Computed values

We ran AMSET without the carriers' screening of phonons (r²SCAN's bands fitted to HSE06's, with spin-orbit coupling) on Rb2Sn2O3 [I213] and found that its relative contribution of polar optical phonons to electron scattering in the pure crystal at 900 K is 99 %, its AMSET peak σS² along the most favourable axis divided by σS² along the least favourable axis at equal n-type doping and 900 K is 1.0, its (S²σ)_max along the best-performing axis (n-type, T = 900 K, AMSET) is 9.8 μW/(cm K²), its electrical conductivity at an electron concentration of 10¹⁹ cm⁻³ and 900 K (AMSET) is 9 S/cm and its electron drift mobility μ computed using AMSET at a carrier density of 10¹⁹ cm⁻³ and 900 K is 5 cm2/V·s.
When Na2CdSnS4 [I-4] is calculated with AMSET without the carriers' screening of phonons (r²SCAN's bands fitted to HSE06's, with spin-orbit coupling), the relative contribution of polar optical phonons to electron scattering in the pure crystal at 900 K is 89 %, the AMSET peak σS² along the most favourable axis divided by σS² along the least favourable axis at equal n-type doping and 900 K is 1.1, the (S²σ)_max along the best-performing axis (n-type, T = 900 K, AMSET) is 2.4 μW/(cm K²), the electrical conductivity at an electron concentration of 10¹⁹ cm⁻³ and 900 K (AMSET) is 17 S/cm and the electron drift mobility μ computed using AMSET at a carrier density of 10¹⁹ cm⁻³ and 900 K is 11 cm2/V·s.
We ran AMSET without the carriers' screening of phonons (r²SCAN's bands fitted to HSE06's, with spin-orbit coupling) on Zn3In2Te6 [C2] (temperature: 900, bands: hse06, carriers: electrons, doping: 19) and found that its relative contribution of polar optical phonons to electron scattering in the pure crystal at 900 K is 90 %, its 1/τ_POP (electrons, pure crystal, 900 K) is 115.9 per ps, its electrical conductivity at an electron concentration of 10¹⁹ cm⁻³ and 900 K (AMSET) is 50 S/cm and its thermoelectric power from AMSET for 10¹⁹ electrons/cm³ at 900 K is -365 μV K⁻¹.
We ran AMSET without the carriers' screening of phonons (r²SCAN's bands fitted to HSE06's, with spin-orbit coupling) on nitratine (sodium nitrate) and found that its relative contribution of polar optical phonons to electron scattering in the pure crystal at 900 K is 100 %, its AMSET peak σS² along the most favourable axis divided by σS² along the least favourable axis at equal n-type doping and 900 K is 2.5, its (S²σ)_max along the best-performing axis (n-type, T = 900 K, AMSET) is 1.1 μW/(cm K²), its electrical conductivity at an electron concentration of 10¹⁹ cm⁻³ and 900 K (AMSET) is 0.00 S/cm and its electron drift mobility μ computed using AMSET at a carrier density of 10¹⁹ cm⁻³ and 900 K is 0.0 cm2/V·s.
We ran AMSET without the carriers' screening of phonons (r²SCAN's bands fitted to HSE06's, with spin-orbit coupling) on K2GeSe3 [P-1] and found that its relative contribution of polar optical phonons to electron scattering in the pure crystal at 900 K is 95 %, its AMSET peak σS² along the most favourable axis divided by σS² along the least favourable axis at equal n-type doping and 900 K is 5.9, its (S²σ)_max along the best-performing axis (n-type, T = 900 K, AMSET) is 2.3 μW/(cm K²), its electrical conductivity at an electron concentration of 10¹⁹ cm⁻³ and 900 K (AMSET) is 1 S/cm and its electron drift mobility μ computed using AMSET at a carrier density of 10¹⁹ cm⁻³ and 900 K is 1 cm2/V·s.
We ran AMSET without the carriers' screening of phonons (r²SCAN's bands fitted to HSE06's, with spin-orbit coupling) on Sc4Al4O11 [P1] and found that its relative contribution of polar optical phonons to electron scattering in the pure crystal at 900 K is 98 %, its AMSET peak σS² along the most favourable axis divided by σS² along the least favourable axis at equal n-type doping and 900 K is 2.8, its (S²σ)_max along the best-performing axis (n-type, T = 900 K, AMSET) is 1.9 μW/(cm K²), its electrical conductivity at an electron concentration of 10¹⁹ cm⁻³ and 900 K (AMSET) is 1 S/cm and its electron drift mobility μ computed using AMSET at a carrier density of 10¹⁹ cm⁻³ and 900 K is 0.0 cm2/V·s.
When La2CdO4 [Fd-3m] is calculated with AMSET without the carriers' screening of phonons (r²SCAN's bands fitted to HSE06's, with spin-orbit coupling), the relative contribution of polar optical phonons to electron scattering in the pure crystal at 900 K is 99 %, the AMSET peak σS² along the most favourable axis divided by σS² along the least favourable axis at equal n-type doping and 900 K is 1.0, the (S²σ)_max along the best-performing axis (n-type, T = 900 K, AMSET) is 2.3 μW/(cm K²), the electrical conductivity at an electron concentration of 10¹⁹ cm⁻³ and 900 K (AMSET) is 14 S/cm and the electron drift mobility μ computed using AMSET at a carrier density of 10¹⁹ cm⁻³ and 900 K is 9 cm2/V·s.
We ran AMSET without the carriers' screening of phonons (r²SCAN's bands fitted to HSE06's, with spin-orbit coupling) on BaMg2O3 [Immm] and found that its relative contribution of polar optical phonons to electron scattering in the pure crystal at 900 K is 100 %, its AMSET peak σS² along the most favourable axis divided by σS² along the least favourable axis at equal n-type doping and 900 K is 142.5, its (S²σ)_max along the best-performing axis (n-type, T = 900 K, AMSET) is 5.6 μW/(cm K²), its electrical conductivity at an electron concentration of 10¹⁹ cm⁻³ and 900 K (AMSET) is 6 S/cm and its electron drift mobility μ computed using AMSET at a carrier density of 10¹⁹ cm⁻³ and 900 K is 4 cm2/V·s.
When melilite-type Ba2ZnGe2O7 is calculated with AMSET without the carriers' screening of phonons (r²SCAN's bands fitted to HSE06's, with spin-orbit coupling), the relative contribution of polar optical phonons to electron scattering in the pure crystal at 900 K is 99 %, the AMSET peak σS² along the most favourable axis divided by σS² along the least favourable axis at equal n-type doping and 900 K is 1.2, the (S²σ)_max along the best-performing axis (n-type, T = 900 K, AMSET) is 2.1 μW/(cm K²), the electrical conductivity at an electron concentration of 10¹⁹ cm⁻³ and 900 K (AMSET) is 10 S/cm and the electron drift mobility μ computed using AMSET at a carrier density of 10¹⁹ cm⁻³ and 900 K is 6 cm2/V·s.
When stishovite (silica) [P42/mnm] is calculated with AMSET without the carriers' screening of phonons (r²SCAN's bands fitted to HSE06's, with spin-orbit coupling), the relative contribution of polar optical phonons to electron scattering in the pure crystal at 900 K is 91 %, the AMSET peak σS² along the most favourable axis divided by σS² along the least favourable axis at equal n-type doping and 900 K is 1.4, the (S²σ)_max along the best-performing axis (n-type, T = 900 K, AMSET) is 2.5 μW/(cm K²), the electrical conductivity at an electron concentration of 10¹⁹ cm⁻³ and 900 K (AMSET) is 18 S/cm and the electron drift mobility μ computed using AMSET at a carrier density of 10¹⁹ cm⁻³ and 900 K is 11 cm2/V·s.
We ran AMSET without the carriers' screening of phonons (r²SCAN's bands fitted to HSE06's, with spin-orbit coupling) on Hg3SeF4 [Cc] and found that its relative contribution of polar optical phonons to electron scattering in the pure crystal at 900 K is 97 %, its AMSET peak σS² along the most favourable axis divided by σS² along the least favourable axis at equal n-type doping and 900 K is 1.2, its (S²σ)_max along the best-performing axis (n-type, T = 900 K, AMSET) is 2.7 μW/(cm K²), its electrical conductivity at an electron concentration of 10¹⁹ cm⁻³ and 900 K (AMSET) is 11 S/cm and its electron drift mobility μ computed using AMSET at a carrier density of 10¹⁹ cm⁻³ and 900 K is 7 cm2/V·s.
When Mg2CdZn2Te5 [I-4m2] is calculated with AMSET without the carriers' screening of phonons (r²SCAN's bands fitted to HSE06's, with spin-orbit coupling), the relative contribution of polar optical phonons to electron scattering in the pure crystal at 900 K is 95 %, the AMSET peak σS² along the most favourable axis divided by σS² along the least favourable axis at equal n-type doping and 900 K is 1.5, the (S²σ)_max along the best-performing axis (n-type, T = 900 K, AMSET) is 4.9 μW/(cm K²), the electrical conductivity at an electron concentration of 10¹⁹ cm⁻³ and 900 K (AMSET) is 97 S/cm and the electron drift mobility μ computed using AMSET at a carrier density of 10¹⁹ cm⁻³ and 900 K is 60 cm2/V·s.
We ran AMSET without the carriers' screening of phonons (r²SCAN's bands fitted to HSE06's, with spin-orbit coupling) on RbMg4P3 [P4/mmm] and found that its relative contribution of polar optical phonons to electron scattering in the pure crystal at 900 K is 98 %, its AMSET peak σS² along the most favourable axis divided by σS² along the least favourable axis at equal n-type doping and 900 K is 6.0, its (S²σ)_max along the best-performing axis (n-type, T = 900 K, AMSET) is 7.6 μW/(cm K²), its electrical conductivity at an electron concentration of 10¹⁹ cm⁻³ and 900 K (AMSET) is 16 S/cm and its electron drift mobility μ computed using AMSET at a carrier density of 10¹⁹ cm⁻³ and 900 K is 10 cm2/V·s.
When Zn3Se2S [Cc] is calculated with AMSET without the carriers' screening of phonons (r²SCAN's bands fitted to HSE06's, with spin-orbit coupling), the relative contribution of polar optical phonons to electron scattering in the pure crystal at 900 K is 95 %, the AMSET peak σS² along the most favourable axis divided by σS² along the least favourable axis at equal n-type doping and 900 K is 1.0, the (S²σ)_max along the best-performing axis (n-type, T = 900 K, AMSET) is 4.9 μW/(cm K²), the electrical conductivity at an electron concentration of 10¹⁹ cm⁻³ and 900 K (AMSET) is 95 S/cm and the electron drift mobility μ computed using AMSET at a carrier density of 10¹⁹ cm⁻³ and 900 K is 60 cm2/V·s.
When orthorhombic distrontium silicide [Pnma] is calculated with AMSET without the carriers' screening of phonons (r²SCAN's bands fitted to HSE06's, with spin-orbit coupling), the relative contribution of polar optical phonons to electron scattering in the pure crystal at 900 K is 96 %, the AMSET peak σS² along the most favourable axis divided by σS² along the least favourable axis at equal n-type doping and 900 K is 1.5, the (S²σ)_max along the best-performing axis (n-type, T = 900 K, AMSET) is 13.1 μW/(cm K²), the electrical conductivity at an electron concentration of 10¹⁹ cm⁻³ and 900 K (AMSET) is 42 S/cm and the electron drift mobility μ computed using AMSET at a carrier density of 10¹⁹ cm⁻³ and 900 K is 26 cm2/V·s.
We ran AMSET without the carriers' screening of phonons (r²SCAN's bands fitted to HSE06's, with spin-orbit coupling) on CaLu2O4 [Pnma] and found that its relative contribution of polar optical phonons to electron scattering in the pure crystal at 900 K is 100 %, its AMSET peak σS² along the most favourable axis divided by σS² along the least favourable axis at equal n-type doping and 900 K is 4.0, its (S²σ)_max along the best-performing axis (n-type, T = 900 K, AMSET) is 3.0 μW/(cm K²), its electrical conductivity at an electron concentration of 10¹⁹ cm⁻³ and 900 K (AMSET) is 4 S/cm and its electron drift mobility μ computed using AMSET at a carrier density of 10¹⁹ cm⁻³ and 900 K is 2 cm2/V·s.
When CdBe2Se3 [Fdd2] is calculated with AMSET without the carriers' screening of phonons (r²SCAN's bands fitted to HSE06's, with spin-orbit coupling), the relative contribution of polar optical phonons to electron scattering in the pure crystal at 900 K is 97 %, the AMSET peak σS² along the most favourable axis divided by σS² along the least favourable axis at equal n-type doping and 900 K is 1.5, the (S²σ)_max along the best-performing axis (n-type, T = 900 K, AMSET) is 14.6 μW/(cm K²), the electrical conductivity at an electron concentration of 10¹⁹ cm⁻³ and 900 K (AMSET) is 33 S/cm and the electron drift mobility μ computed using AMSET at a carrier density of 10¹⁹ cm⁻³ and 900 K is 21 cm2/V·s.
When AgZnInTe3 [C222] (temperature: 900, bands: hse06, carriers: electrons, doping: 19) is calculated with AMSET without the carriers' screening of phonons (r²SCAN's bands fitted to HSE06's, with spin-orbit coupling), the relative contribution of polar optical phonons to electron scattering in the pure crystal at 900 K is 92 %, the 1/τ_POP (electrons, pure crystal, 900 K) is 60.7 per ps and the thermoelectric power from AMSET for 10¹⁹ electrons/cm³ at 900 K is -182 μV K⁻¹.
We ran AMSET without the carriers' screening of phonons (r²SCAN's bands fitted to HSE06's, with spin-orbit coupling) on hawleyite (cadmium sulfide) and found that its relative contribution of polar optical phonons to electron scattering in the pure crystal at 900 K is 95 %, its AMSET peak σS² along the most favourable axis divided by σS² along the least favourable axis at equal n-type doping and 900 K is 1.0, its (S²σ)_max along the best-performing axis (n-type, T = 900 K, AMSET) is 4.0 μW/(cm K²), its electrical conductivity at an electron concentration of 10¹⁹ cm⁻³ and 900 K (AMSET) is 68 S/cm and its electron drift mobility μ computed using AMSET at a carrier density of 10¹⁹ cm⁻³ and 900 K is 42 cm2/V·s.
We ran AMSET without the carriers' screening of phonons (r²SCAN's bands fitted to HSE06's, with spin-orbit coupling) on lutetium tellurate (Lu2TeO6) [P42/mnm] and found that its relative contribution of polar optical phonons to electron scattering in the pure crystal at 900 K is 97 %, its AMSET peak σS² along the most favourable axis divided by σS² along the least favourable axis at equal n-type doping and 900 K is 1.2, its (S²σ)_max along the best-performing axis (n-type, T = 900 K, AMSET) is 2.7 μW/(cm K²), its electrical conductivity at an electron concentration of 10¹⁹ cm⁻³ and 900 K (AMSET) is 4 S/cm and its electron drift mobility μ computed using AMSET at a carrier density of 10¹⁹ cm⁻³ and 900 K is 3 cm2/V·s.
We ran AMSET without the carriers' screening of phonons (r²SCAN's bands fitted to HSE06's, with spin-orbit coupling) on MgCdZn2O4 [I-42m] and found that its relative contribution of polar optical phonons to electron scattering in the pure crystal at 900 K is 92 %, its AMSET peak σS² along the most favourable axis divided by σS² along the least favourable axis at equal n-type doping and 900 K is 1.0, its (S²σ)_max along the best-performing axis (n-type, T = 900 K, AMSET) is 3.4 μW/(cm K²), its electrical conductivity at an electron concentration of 10¹⁹ cm⁻³ and 900 K (AMSET) is 31 S/cm and its electron drift mobility μ computed using AMSET at a carrier density of 10¹⁹ cm⁻³ and 900 K is 20 cm2/V·s.
We ran AMSET without the carriers' screening of phonons (r²SCAN's bands fitted to HSE06's, with spin-orbit coupling) on Be2SnSiAs4 [I-4] and found that its relative contribution of polar optical phonons to electron scattering in the pure crystal at 900 K is 95 %, its AMSET peak σS² along the most favourable axis divided by σS² along the least favourable axis at equal n-type doping and 900 K is 1.3, its (S²σ)_max along the best-performing axis (n-type, T = 900 K, AMSET) is 71.9 μW/(cm K²), its electrical conductivity at an electron concentration of 10¹⁹ cm⁻³ and 900 K (AMSET) is 101 S/cm and its electron drift mobility μ computed using AMSET at a carrier density of 10¹⁹ cm⁻³ and 900 K is 63 cm2/V·s.
When barium polonide (BaPo) [Fm-3m] is calculated with AMSET without the carriers' screening of phonons (r²SCAN's bands fitted to HSE06's, with spin-orbit coupling), the relative contribution of polar optical phonons to electron scattering in the pure crystal at 900 K is 96 %, the AMSET peak σS² along the most favourable axis divided by σS² along the least favourable axis at equal n-type doping and 900 K is 1.0, the (S²σ)_max along the best-performing axis (n-type, T = 900 K, AMSET) is 12.4 μW/(cm K²), the electrical conductivity at an electron concentration of 10¹⁹ cm⁻³ and 900 K (AMSET) is 17 S/cm and the electron drift mobility μ computed using AMSET at a carrier density of 10¹⁹ cm⁻³ and 900 K is 11 cm2/V·s.
We ran AMSET without the carriers' screening of phonons (r²SCAN's bands fitted to HSE06's, with spin-orbit coupling) on NaInCl3 [R3] and found that its relative contribution of polar optical phonons to electron scattering in the pure crystal at 900 K is 97 %, its AMSET peak σS² along the most favourable axis divided by σS² along the least favourable axis at equal n-type doping and 900 K is 1.1, its (S²σ)_max along the best-performing axis (n-type, T = 900 K, AMSET) is 0.6 μW/(cm K²), its electrical conductivity at an electron concentration of 10¹⁹ cm⁻³ and 900 K (AMSET) is 0.00 S/cm and its electron drift mobility μ computed using AMSET at a carrier density of 10¹⁹ cm⁻³ and 900 K is 0.0 cm2/V·s.
We ran AMSET without the carriers' screening of phonons (r²SCAN's bands fitted to HSE06's, with spin-orbit coupling) on AgBe2GaTe4 [I-42m] and found that its relative contribution of polar optical phonons to electron scattering in the pure crystal at 900 K is 97 %, its AMSET peak σS² along the most favourable axis divided by σS² along the least favourable axis at equal n-type doping and 900 K is 1.2, its (S²σ)_max along the best-performing axis (n-type, T = 900 K, AMSET) is 10.9 μW/(cm K²), its electrical conductivity at an electron concentration of 10¹⁹ cm⁻³ and 900 K (AMSET) is 71 S/cm and its electron drift mobility μ computed using AMSET at a carrier density of 10¹⁹ cm⁻³ and 900 K is 44 cm2/V·s.
We ran AMSET without the carriers' screening of phonons (r²SCAN's bands fitted to HSE06's, with spin-orbit coupling) on BeSiAsP [Cc] and found that its relative contribution of polar optical phonons to electron scattering in the pure crystal at 900 K is 76 %, its AMSET peak σS² along the most favourable axis divided by σS² along the least favourable axis at equal n-type doping and 900 K is 1.2, its (S²σ)_max along the best-performing axis (n-type, T = 900 K, AMSET) is 71.6 μW/(cm K²), its electrical conductivity at an electron concentration of 10¹⁹ cm⁻³ and 900 K (AMSET) is 114 S/cm and its electron drift mobility μ computed using AMSET at a carrier density of 10¹⁹ cm⁻³ and 900 K is 71 cm2/V·s.
When SrIn2O4 [Pnma] is calculated with AMSET without the carriers' screening of phonons (r²SCAN's bands fitted to HSE06's, with spin-orbit coupling), the relative contribution of polar optical phonons to electron scattering in the pure crystal at 900 K is 99 %, the AMSET peak σS² along the most favourable axis divided by σS² along the least favourable axis at equal n-type doping and 900 K is 1.1, the (S²σ)_max along the best-performing axis (n-type, T = 900 K, AMSET) is 2.7 μW/(cm K²), the electrical conductivity at an electron concentration of 10¹⁹ cm⁻³ and 900 K (AMSET) is 24 S/cm and the electron drift mobility μ computed using AMSET at a carrier density of 10¹⁹ cm⁻³ and 900 K is 15 cm2/V·s.
We ran AMSET without the carriers' screening of phonons (r²SCAN's bands fitted to HSE06's, with spin-orbit coupling) on Ba2BiInS5 [Cmc21] and found that its relative contribution of polar optical phonons to electron scattering in the pure crystal at 900 K is 92 %, its AMSET peak σS² along the most favourable axis divided by σS² along the least favourable axis at equal n-type doping and 900 K is 54.0, its (S²σ)_max along the best-performing axis (n-type, T = 900 K, AMSET) is 11.9 μW/(cm K²), its electrical conductivity at an electron concentration of 10¹⁹ cm⁻³ and 900 K (AMSET) is 4 S/cm and its electron drift mobility μ computed using AMSET at a carrier density of 10¹⁹ cm⁻³ and 900 K is 2 cm2/V·s.
When K2HgSnSe4 [I-42m] is calculated with AMSET without the carriers' screening of phonons (r²SCAN's bands fitted to HSE06's, with spin-orbit coupling), the relative contribution of polar optical phonons to electron scattering in the pure crystal at 900 K is 95 %, the AMSET peak σS² along the most favourable axis divided by σS² along the least favourable axis at equal n-type doping and 900 K is 3.3, the (S²σ)_max along the best-performing axis (n-type, T = 900 K, AMSET) is 18.0 μW/(cm K²), the electrical conductivity at an electron concentration of 10¹⁹ cm⁻³ and 900 K (AMSET) is 15 S/cm and the electron drift mobility μ computed using AMSET at a carrier density of 10¹⁹ cm⁻³ and 900 K is 9 cm2/V·s.
We ran AMSET without the carriers' screening of phonons (r²SCAN's bands fitted to HSE06's, with spin-orbit coupling) on indium gallium zinc oxide (ZnInGaO4) [R3m] and found that its relative contribution of polar optical phonons to electron scattering in the pure crystal at 900 K is 98 %, its AMSET peak σS² along the most favourable axis divided by σS² along the least favourable axis at equal n-type doping and 900 K is 1.0, its (S²σ)_max along the best-performing axis (n-type, T = 900 K, AMSET) is 2.9 μW/(cm K²), its electrical conductivity at an electron concentration of 10¹⁹ cm⁻³ and 900 K (AMSET) is 32 S/cm and its electron drift mobility μ computed using AMSET at a carrier density of 10¹⁹ cm⁻³ and 900 K is 20 cm2/V·s.
When Cd2Zn2SeS3 [C2] is calculated with AMSET without the carriers' screening of phonons (r²SCAN's bands fitted to HSE06's, with spin-orbit coupling), the relative contribution of polar optical phonons to electron scattering in the pure crystal at 900 K is 95 %, the AMSET peak σS² along the most favourable axis divided by σS² along the least favourable axis at equal n-type doping and 900 K is 1.0, the (S²σ)_max along the best-performing axis (n-type, T = 900 K, AMSET) is 4.5 μW/(cm K²), the electrical conductivity at an electron concentration of 10¹⁹ cm⁻³ and 900 K (AMSET) is 74 S/cm and the electron drift mobility μ computed using AMSET at a carrier density of 10¹⁹ cm⁻³ and 900 K is 46 cm2/V·s.
We ran AMSET without the carriers' screening of phonons (r²SCAN's bands fitted to HSE06's, with spin-orbit coupling) on InSbS4 [P2/m] and found that its relative contribution of polar optical phonons to electron scattering in the pure crystal at 900 K is 96 %, its AMSET peak σS² along the most favourable axis divided by σS² along the least favourable axis at equal n-type doping and 900 K is 4.7, its (S²σ)_max along the best-performing axis (n-type, T = 900 K, AMSET) is 14.1 μW/(cm K²), its electrical conductivity at an electron concentration of 10¹⁹ cm⁻³ and 900 K (AMSET) is 16 S/cm and its electron drift mobility μ computed using AMSET at a carrier density of 10¹⁹ cm⁻³ and 900 K is 10 cm2/V·s.